We ran SCAN on the (010) surface of MgGeAs2 [Pna21] (8.4 Å film) and found that its valence band maximum below the vacuum level is 5.45 eV.
We ran PBEsol on the (11-20) surface of PbCdTe2 [R-3m] (6.6 Å film) and found that its valence band maximum below the vacuum level is 4.61 eV.